{"formula": "gallium nitride", "case": "interstitial fluorine neighboring a calcium dopant on a gallium site (Fᵢ–Ca_Ga), defect charge -1, C1 point symmetry", "xc": "PBEsol at r2SCAN's lattice", "shortest F–Ga bond length at the defect [angstrom]": 2.064}